Computed values

unsaturated bond on a Si atom bonded to three N atoms, close to the interface of Si₃N₄ on the polar faces of Al₀.₂₅Ga₀.₇₅N, 1.0 Å into the amorphous Si3N4 from interface 2, the N face, (000-1), of Al0.25Ga0.75N against Si3N4, total charge 0, reaction: among the atoms of Si• + HCl, a step that breaks N-Si and Si-H and forms N-H and Si-Cl by r2SCAN meta-GGA (remark: one path at one site in one model; a more direct path may be much lower; only H's modes are counted; not checked against measurements) => ZPE correction to the forward barrier (H) -0.066 eV, ZPE correction to the forward barrier (D) -0.046 eV, ΔZPE‡_rev (H) -0.135 eV, ΔZPE of the reverse barrier with deuterium -0.096 eV, zero-point energy contribution to ΔE of reaction, with hydrogen 0.070 eV, zero-point energy contribution to ΔE of reaction, with deuterium 0.049 eV
O vacancy near the amorphous Al₂O₃/β-Ga₂O₃(2̄01) interface, 1.4 Å into the amorphous Al2O3 from interface 1, total charge 0, reaction: the O vacancy + H2 → 2 H on its cations by r2SCAN meta-GGA (remark: one path at one site in one model; only H's modes are counted, with one too many at the saddle; not checked against measurements) => ZPE correction to the forward barrier (H) -0.100 eV, ZPE correction to the forward barrier (D) -0.071 eV, ΔZPE‡_rev (H) -0.159 eV, ΔZPE of the reverse barrier with deuterium -0.113 eV, zero-point energy contribution to ΔE of reaction, with hydrogen 0.059 eV, zero-point energy contribution to ΔE of reaction, with deuterium 0.042 eV
oxygen vacancy near the a-HfO₂/a-InGa₃Zn₂O₈ interface, 2.5 Å into the amorphous InGa3Zn2O8 from interface 1, total charge 0, reaction: the O vacancy + H2 → 2 H on its cations by r2SCAN meta-GGA (remark: one path at one site in one model; only H's modes are counted; not checked against measurements) => ZPE correction to the forward barrier (H) -0.051 eV, ZPE correction to the forward barrier (D) -0.036 eV, ΔZPE‡_rev (H) -0.044 eV, ΔZPE of the reverse barrier with deuterium -0.031 eV, zero-point energy contribution to ΔE of reaction, with hydrogen -0.007 eV, zero-point energy contribution to ΔE of reaction, with deuterium -0.005 eV
Ge dangling bond back-bonded to three Ge atoms near the GeO₂/Ge(001) interface, 1.5 Å into the Ge from interface 2, total charge 0, reaction: Ge• + H2O → Ge-OH + H by r2SCAN meta-GGA (remark: one path at one site in one model; the released atom ends up bonded, not free; an end point may not be fully relaxed; more than one step, with one saddle converged; the path dips below its end; only H's modes are counted; not checked against measurements) => ZPE correction to the forward barrier (H) -0.188 eV, ZPE correction to the forward barrier (D) -0.133 eV, ΔZPE‡_rev (H) -0.061 eV, ΔZPE of the reverse barrier with deuterium -0.043 eV, zero-point energy contribution to ΔE of reaction, with hydrogen -0.126 eV, zero-point energy contribution to ΔE of reaction, with deuterium -0.089 eV